First-principles data

Task: estimate the SevenNet-l3i5 (machine-learned potential) result for Sn substituting for Ti in rock-salt TiN (Fm-3m) (1 in 16).
Answer: energy of substitution 6.49 eV

Q: What does MACE-MPA-0+D3(BJ) (machine-learned potential) give for Bi2MnTe4 (R-3m)?
A: The formation energy per atom is -0.23 eV atom⁻¹.

Task: estimate the rSCAN result for Cu2MnSiS4 (Pmn21) (remark: doubtful: it includes the strain energy of another functional's geometry).
Answer: formation energy per atom -0.73 eV atom⁻¹

Task: estimate the GGA-PBEsol result for the (010) facet of TiGeO4 (Cmmm) (16.3 Å thick).
Answer: ionization potential (IP) 7.68 eV

Q: What does GGA-PBE give for the (11-20) facet of ordered ZnS0.5Se0.5 (R3m) (5.8 Å thick) (remark: doubtful: it includes the strain energy of another functional's geometry)?
A: The γ_surf is 0.36 J m⁻².

Task: estimate the GGA-PBEsol result for a neutral scandium monovacancy (V_Sc) (site 3 of 4) in ordered Sc0.625Al0.375N (Cmm2) (simulation box of 32 atoms) (remark: doubtful).
Answer: M_tot per cell 0.947 μB

Task: estimate the r²SCAN result for Sn2Si3Ge5 (C2).
Answer: formation energy per atom 0.04 eV atom⁻¹

Task: estimate the GGA-PBEsol result for the (11-20) facet of ZrHgS3 (R-3c) (6.6 Å thick).
Answer: electron affinity 5.37 eV

Q: What does GGA-PBE give for the (11-20) facet of NbTaC (P3m1) (6.3 Å thick)?
A: The D(E) averaged from about 0.2 eV below to about 0.2 eV above EF is 0.945 states/eV per atom.

Task: estimate the PBE+D4 result for the (11-20) surface of NaAuTe (P63/mmc) (7.1 Å film) (remark: doubtful: it includes the strain energy of another functional's geometry).
Answer: γ_surf 0.37 J m⁻²

Q: What does GGA-PBE give for the neutral tin self-interstitial (Sn_i) in ordered Sn0.125Si0.375Ge0.5 (P3m1) (relative to the pure elements, supercell of 32 atoms) (remark: doubtful: it includes the strain energy of another functional's geometry)?
A: The ΔEf is 1.89 eV.

Q: What does GGA-PBE give for the (10-10) facet of MnSe (P63/mmc) (13.1 Å thick) (remark: not the ground state)?
A: The net magnetic moment μ is 2.08 μB/atom.